First-principles data

## B3Sb2As (Imm2), +0.75% biaxial strain in the (001) plane
DFT (PBEsol) results
lattice parameter a: 3.619 Å
cell length b: 10.86 Å
length of lattice vector c: 5.065 Å
volumetric mass density: 5.855 g/cm³
average distance from each atom to its closest neighbor: 2.143 Å
minimum distance from B to its nearest neighbors: 2.073 Å

## GaTaAs₂Br₂ (Pm)
PET-MAD-S 1.6+D3(BJ) (machine-learned potential) results
remark: without LO-TO splitting
top zone-centre optical mode: 274 1/cm

## CoNiSn8 (C222)
MACE-MPA-0 (machine-learned potential) results
bulk modulus B_0: 62 GPa

## KAgAlF₅ (Pmmm)
GW (G0W0@PBE) results
computed min. direct gap: 7.003 eV

## Na3LiS4 (P-3m1), -2.4% biaxial strain in the (0001) plane
HSE06@PBE results
computed energy band gap: 2.26 eV

## ZrVRe (Imma)
DFT (PBEsol) results
mean atomic volume: 16.5 A^3/atom

## Re₂AgZn (P4/mmm)
DFT (PBE) results
mean atomic volume: 15.3 A^3/atom

## Hf3Zr4N7 (Immm)
DFT (PBE) results
density of states N(E) averaged over approximately E_F ± 0.4 eV: 0.317 states/eV per atom

## ZrZnP (P-62m)
DFT (PBE) results
mean atomic volume: 16.2 A^3/atom

## BaSr₃Si₄N₈ (Cm), +1.5% isotropic strain within the (001) plane
DFT (PBEsol) results
mean atomic volume: 14.3 A^3/atom

## Cd2SeTe (P-4m2)
HSEsol results
computed energy band gap: 1.26 eV

## GaInN₂ (Pm)
MS2 results
remark: doubtful: it includes the strain energy of another functional's geometry
E_f: 0.11 eV atom⁻¹

## Sr₂ZrRuO₆ (I4/m), -1.6% isotropic strain within the (100) plane
DFT (PBE) results
mean atomic volume: 13.0 A^3/atom

## In₄P₃As (R3̄m), (101̄0)-plane biaxial strain: -2.4%, cell clamped out of plane
r2SCAN meta-GGA results
density of states N(E) averaged over approximately E_F ± 0.2 eV: 0.433 states/eV per atom

## A15 Zr₃Au, (110)-plane biaxial strain: +2%, cell clamped out of plane
EAM (force field) results
strain energy: 11.95 meV/atom
average in-plane normal stress (+ tensile, − compressive): 4.011 GPa

## In₇As₃Sb₄ (Cm)
r2SCAN meta-GGA results
lattice parameter a: 19.56 Å
cell length b: 4.505 Å
length of lattice vector c: 11.03 Å
volumetric mass density: 5.580 g/cm³
average distance from each atom to its closest neighbor: 2.712 Å
∠(a, c) of the conventional cell: 111.8 deg